We ran r²SCAN on Fe2PtNi5 (#47) and found that its density of states within about 0.2 eV of the Fermi level is 0.580 states/eV per atom, its spin polarisation near the Fermi level is -50.54 % and its largest spin moment on one atom is 3.299 μB.

When Lu2RhCoC2 (Pmmm) is calculated with PBE, the density of states within about 0.2 eV of the Fermi level is 0.543 states/eV per atom.

When NbSnS2Se2 (#156) is calculated with r²SCAN+rVV10, the density of states within about 0.2 eV of the Fermi level is 0.542 states/eV per atom.

When MgIn3 (#221) is calculated with PBEsol, the density of states within about 0.2 eV of the Fermi level is 0.387 states/eV per atom and the mean Fermi velocity is 12.68 10⁵ m/s.

When Al3NAsSb (#156) is calculated with r²SCAN, the density of states within about 0.2 eV of the Fermi level is 0.131 states/eV per atom.

We ran PBEsol on Ni5Ge2Si3 (#123) and found that its density of states within about 0.2 eV of the Fermi level is 0.344 states/eV per atom.

We ran SCAN on WMoSi4 (#12) (ε_[100] = +2%, uniaxial) (remark: doubtful: the average over energy may be far from the value at the Fermi level itself, and can even change the other way) and found that its density of states within about 0.2 eV of the Fermi level is 0.077 states/eV per atom.

When Al2RuFeO6 (#146) is calculated with PBEsol (remark: doubtful), the density of states within about 0.2 eV of the Fermi level is 0.745 states/eV per atom, the spin polarisation near the Fermi level is -7.62 % and the largest spin moment on one atom is 3.419 μB.